## Sc4GaC2Bi (11-20) (No. 187), 5.0 Å film
HISS results
density of electronic states g(E) within roughly 0.2 eV on either side of the Fermi level: 0.220 states/eV per atom

## CrCuAl (110) (No. 129), 8.3 Å film
r²SCAN+rVV10 results
density of electronic states g(E) within roughly 0.2 eV on either side of the Fermi level: 0.539 states/eV per atom